Simulation summary

We ran LAK with a full core hole on r2SCAN geometries on an O atom (neighbours Zn at 1.94 Å (which has 4 O), Ga at 1.95 Å (5 O), Zn at 2.04 Å (4 O), In at 2.17 Å (5 O)) in amorphous InGaZnO4 of low density (5.24 g/cm³) (defect-free, quenched sample 2, 1 eV broadening, energy scale calibrated to ZnO's measured peak) (remark: such values missed their lab check; a learned potential made the glass) and found that its onset of the O K-edge absorption (where the cross-section reaches 0.25 Mb) is 532.23 eV, its centroid of the O K-edge absorption (over 528 to 548 eV) is 538.66 eV, its peak energy of the O K-edge absorption (1st of 2 peaks) is 534.7 eV and its peak energy of the O K-edge absorption (2nd of 2 peaks) is 538.1 eV.